{"formula": "4H-silicon carbide", "case": "B-Sc pair (BSi–ScSi), 4H polytype, charge 0, C1 symmetry, local vibrational mode: the 2nd highest of 3, mostly of atoms other than the defect's B, in a phonon gap", "xc": "RPBE at r²SCAN's lattice", "remark": "its lab check passed, but had no case like this", "harmonic frequency [1/cm]": 670}
{"formula": "Q³ α-cristobalite SiO2(101) surface (4.9 SiOH nm⁻²)", "case": "band of the antisymmetric deformation of CH3 bonded to C (mixed with the scissor of CH2 bonded to C and N; 2 modes per cell) at the reacting site before the step O-Hf(NEtMe)(OH)2* + H2O → O-Hf(OH)3* + HNEtMe (earlier: Hf(NEtMe)4 binds at O-H and loses NEtMe as HNEtMe, then H2O replaces the grafted group's NEtMe with OH, releasing HNEtMe (twice)), supercell cross-section 1.6 nm²", "xc": "r²SCAN+rVV10", "remark": "such values missed their lab check in r2SCAN+rVV10", "intensity-weighted average harmonic wavenumber [1/cm]": 1484, "harmonic frequency with H replaced by D [1/cm]": 1077}
{"formula": "2H-WSe2", "sg": "P63/mmc", "case": "vacancy of Se next to interstitial H, 2H polytype, at the measured lattice, charge 0, Cs symmetry, local vibrational mode: the 2nd highest of 3, an asymmetric W-H-W stretch", "xc": "HSE06", "harmonic frequency [1/cm]": 1200}
{"formula": "wurtzite GaN", "sg": "P63mc", "case": "S on N's site next to interstitial F, charge 0, Cs symmetry, local vibrational mode: the 6th highest of 7, in a phonon gap", "xc": "r2SCAN", "remark": "its lab check passed, but had no case like this", "harmonic frequency [1/cm]": 378, "vibrational frequency in the harmonic approximation with one sulfur-32 atom 2.35 Å from the defect's fluorine replaced by sulfur-34 [1/cm]": 375}